Q: What does LDA give for a neutral carbon-site vacancy (next to 1 Ge and 3 Si) in GeSi3C (Cm, no. 8) (relative to the pure elements, supercell of 40 atoms) (remark: doubtful: it includes the strain energy of another functional's geometry)?
A: The defect formation energy is -1.25 eV.

Q: What does r2SCAN give for MnNi2Cu(100) (I4/mmm, no. 139) (slab thickness = 7.2 Å)?
A: The DOS within ~0.2 eV of E_F is 0.522 states/eV per atom, the spin polarisation near the Fermi level is -37.17 % and the largest single-site spin moment (m_max) is 4.153 μB.

Q: What does PBEsol give for CaLa4Ag5(110) (P4/mmm, no. 123) (slab thickness = 10.5 Å)?
A: The DOS within ~0.2 eV of E_F is 1.023 states/eV per atom.

Q: What does PBEsol give for the (100) surface of LaCu3P2 (C2/m) (6.6 Å film)?
A: The mean NN distance is 2.401 Å, the slab thickness d between the centres of the outermost atoms is 4.695 Å and the min. internuclear distance is 2.255 Å.